[PBE+D3(BJ)] ordered WSe1.25Te0.75 (space group Cm), +1.6% isotropic strain within the (100) plane (remark: doubtful): electron band mass = 0.50 m₀
[SCAN] indium aluminum phosphide (In5AlP6) (space group P-4m2), external pressure of 6 GPa: electron band mass = 0.32 m₀
[DFT (LDA)] ordered In0.4Sc0.2Al0.4N (space group R3m): electron band mass = 0.22 m₀
[DFT-PBEsol] ordered Na0.5Li0.5H (space group P4/mmm), +2% isotropic strain within the (001) plane: electron band mass = 0.45 m₀
[revTPSS] lanthanum yttrium lutetium oxide (LaYLu2O6) (space group Pm), ε_[100] = -1%, uniaxial (remark: doubtful): electron band mass = 0.53 m₀
[DFT-PBEsol] CdMg2ZnS3Se (space group Cm), -2.4% biaxial strain in the (001) plane: electron band mass = 0.19 m₀
[GLLB-SC] MgCdHF3 (space group Cmcm), +1.5% isotropic strain within the (001) plane: electron band mass = 1.25 m₀
[revPBE] ordered In0.5Al0.5Sb (space group P-4m2), +2% isotropic strain within the (110) plane: electron band mass = 0.03 m₀
[AM05] GaAl2PAs2 (space group Cm), (001) in-plane biaxial strain of -2.25%, no out-of-plane cell relaxation: electron band mass = 0.32 m₀
[MS2] wurtzite aluminum antimonide (space group P63mc), +1.5% isotropic strain within the (0001) plane: electron band mass = 0.16 m₀ [experiment: unstrained AlSb (zincblende, F-43m): electron mass = 0.4 m_e]
[DFT-PBEsol] ordered ZnTe0.25Se0.75 (space group P-43m): electron band mass = 0.09 m₀
[GLLB-SC] barium magnesium bromide (Ba2MgBr6) (space group P-3m1): electron band mass = 0.46 m₀
[optB88-vdW] Si2GeO6 (space group C2): electron band mass = 0.53 m₀
[r2SCAN+rVV10] trigonal selenium, ε_[11-20] = -2.25%, uniaxial (remark: doubtful: it relaxed to a cell whose proportions differ from the given one's by over 8%): electron band mass = 0.20 m₀
[DFT-PBEsol] ordered In0.5Al0.5P0.5As0.5 (space group Pmm2), [100]–[010] shear strain: +3.6%: electron band mass = 0.10 m₀
[rev-vdW-DF2] ordered W0.5Mo0.5Se0.5S0.5Te (space group P3m1), ε_[11-20] = +1.6%, uniaxial: electron band mass = 0.89 m₀
[DFT-PBE] barium bismuth tantalum oxide (Ba2BiTaO6) (space group Pmm2), ε_[001] = +3%, uniaxial: electron band mass = 1.20 m₀
[PBEsol+D3] In3Al3P4As2 (space group Cm), +1.6% biaxial strain in the (010) plane: electron band mass = 0.11 m₀
[DFT-PBEsol] ordered ScIn0.5Ga0.5O3 (space group Cm): electron band mass = 0.40 m₀
[rev-vdW-DF2] WMoSe2Te2 (space group P-6m2), +1% biaxial strain in the (0001) plane: electron band mass = 0.46 m₀
[DFT-PBEsol] ordered K0.5Li0.5BiO3 (space group R32) (remark: doubtful: the gap is so narrow that the bands may be inverted): electron band mass = 1.06 m₀
[DFT-PBEsol] ordered Sn0.5Si0.5O2 (space group P21), [100]–[010] shear strain: +5.4%: electron band mass = 0.53 m₀
[DFT-PBEsol] AgCu3O2 (space group R-3m) (remark: doubtful): electron band mass = 0.80 m₀
[DFT-r2SCAN] Mg3FeSi2O8 (space group Pmc21): electron band mass = 2.87 m₀